Computed values

When Ru(tmm)(CO)3 adsorbed on Ru(10-15) precovered with 11.8 H per nm² (1.69 nm² cell, tmm: trimethylenemethane) is calculated with optB88-vdW//rev-vdW-DF2 (remark: the same calculation in rev-vdW-DF2 missed its lab check on clean surfaces; a ligand is bound by another atom than usual; it may split as it lands), the coverage-induced change in adsorption energy from the clean surface (positive if weaker) is 1.49 eV.